First-principles data

At the r2SCAN+rVV10 with HSE06 band edges level, AlGaAs<sub>2</sub>(100) [zincblende (110)] on top of Mg<sub>2</sub>Ge(111) shows a valence-band offset (AlGaAs<sub>2</sub> minus Mg<sub>2</sub>Ge) of -0.504 eV and a conduction-band offset (AlGaAs<sub>2</sub> minus Mg<sub>2</sub>Ge) of 0.825 eV.
According to r2SCAN+rVV10, F-43m GaAs(110) on Fm-3m LuN(100) has an ideal work of separation (W<sub>sep</sub>) of 0.502 J/m², a shortest interatomic distance across the interface of 3.00 angstrom and an interface dipole of 0.400 eV.